Within LAK on r2SCAN geometries, a Ga atom (bonded to 4 O; 3.73 Å from the defect) at interstitial H (charge -1; as a hydroxyl; nearest metals Ga at 2.4 Å, Ga at 2.4 Å, In at 2.6 Å, In at 2.7 Å and In at 2.9 Å) in amorphous InGaZnO4 quenched at 3 K/ps (remark: such values missed their lab check; a learned potential made the glass; metals trap two of the electrons, and in HSE06 such forms are almost never as stable as charge +1; the sign means little, as η is near 1) is found to have a ⁷¹Ga C_Q of -18.4 MHz.